Simulation summary

At the PET-OMAD-S (machine-learned potential) level, GaAl$_{4}$As$_{2}$Bi$_{3}$ in No. 119 (remark: without LO-TO splitting) shows a highest zone-center phonon of 324 cm-1.
According to SevenNet-0 (machine-learned potential), Ni$_{2}$Pt$_{7}$ in No. 162 (remark: without LO-TO splitting) has a highest zone-center phonon of 207 cm-1.
According to DFT (PBEsol), ZrMgN$_{2}$ in No. 166 (under biaxial strain of -2% in the (0001) plane) (remark: without LO-TO splitting) has a highest zone-center phonon of 649 cm-1.
According to MACE-MPA-0 (machine-learned potential), Hf$_{3}$CN in No. 160 (remark: without LO-TO splitting) has a highest zone-center phonon of 513 cm-1.